First-principles data

Ge(100)-(2×1), with one H on each dimer atom, etch step (*Ge)2(*GeH)GeH + NH3(g) → (*Ge)(*GeH)GeH(NH2) + *GeH (NH3 breaking the Ge-Ge back bond), 1.28 nm² cell
functional: HSE06-D3(BJ)//r2SCAN+rVV10
remark: its k-points omit Γ, so the gap may be too wide
computed Eg of the thin slab before reaction, surface states included: 1.75 eV
vacuum-aligned HOMO level of the starting slab: -5.11 eV
lowest unoccupied level of the slab relative to the vacuum level before reaction: -3.36 eV
computed band gap of the thin slab at the transition state, including surface states: 1.67 eV
computed bandgap of the thin slab with surface states in the adsorbed-product configuration: 1.79 eV

gas-phase dissociation InCl2(NMe2) → InCl(NMe2) + Cl
functional: B2GP-PLYP-D3(BJ)//ωB97X-D3(BJ)
remark: not checked against measurements
ΔE_diss(0 K): 3.63 eV

amorphous In-Ga-Zn-O (In:Ga:Zn = 4:2:3), O atom (bonded to 3 In and 1 Zn; 3.80 Å from the defect) at interstitial H (charge -1; as H on metal; nearest metals Ga at 1.8 Å, In at 1.8 Å, Zn at 2.5 Å, In at 2.8 Å and Ga at 2.8 Å)
functional: r2SCAN
remark: not checked against measurements; a learned potential made the glass; usually not the lowest form at this charge; without the cell's charged background, about 0.2 eV higher per unit of positive charge; with the core hole its sign may differ
initial-state O 1s core-level binding energy shift relative to the O average in the defect-free film: 0.18 eV
initial-state O 1s core-level shift (CLS) from the same atom's binding energy in the pristine structure: 0.03 eV

grain-boundary diffusion of the Al self-interstitial atom in CsCl-type NiAl along the Σ3 (112) symmetric [1-10] tilt boundary
functional: PBEsol
remark: not checked against measurements; a path might leave an antisite behind; the defect's lowest form includes an antisite, and might come apart
minimum migration barrier over directions, relative to the bulk value: 0.67 eV
migration barrier in the easiest direction minus the bulk's, plus the segregation energy: -0.76 eV

freestanding ZrO2 membrane with (100) faces and 8 cation layers, derived from the tetragonal P42/nmc polymorph, ε∥ = +1.5% (biaxial), both faces clean, (hkl) in the 3.6 × 3.6 × 5.2 Å setting
functional: r2SCAN+rVV10
remark: the same calculation in HSE06 missed its lab check; it may have no barrier to the lower form; only metastable; the k-mesh can miss a band edge
ionization energy (IE) from the bulk VBM to the mean vacuum level of the two faces: 7.00 eV

the reaction CH3CHCH2* → CH3CHCH* + H* on Mo(321)
functional: harmonic transition-state theory on rev-vdW-DF2
remark: this method missed its lab check on barriers
decadic logarithm of the forward rate coefficient in s⁻¹ at 200 °C: 7.2
decadic logarithm of the forward rate coefficient in s⁻¹ at 300 °C: 8.2
decadic logarithm of the forward rate coefficient in s⁻¹ at 400 °C: 9.0
common logarithm of the rate constant of the back reaction in s⁻¹ per site, at 300 °C and unit coverages: 3.3
base-10 logarithm of the reactive sticking coefficient at 300 °C: 0.0

gas-phase reaction IrCp(CO)(thf) → IrCp(CO) + THF, thf: tetrahydrofuran
functional: a collision-limit estimate on ωB97M-V//PBE0-D3(BJ)
remark: not checked against measurements; a ground state's spin is unsure
upper bound on log10(k∞/s⁻¹) at 200 °C: 7.8
upper bound on log10(k∞/s⁻¹) at 300 °C: 9.8
upper bound on log10(k∞/s⁻¹) at 400 °C: 11.3

a-InGaO (In:Ga = 1:2), Ga atom (bonded to 5 O; 2.41 Å from the defect) at interstitial H (charge +1; as a hydroxyl; nearest metals Ga at 2.4 Å, Ga at 2.5 Å, In at 2.6 Å, In at 2.9 Å and In at 3.1 Å)
functional: r2SCAN
remark: such values missed their lab check; a learned potential made the glass
⁷¹Ga quadrupole coupling C_Q (eQV_zz/h): 9.7 MHz
ηQ: 0.59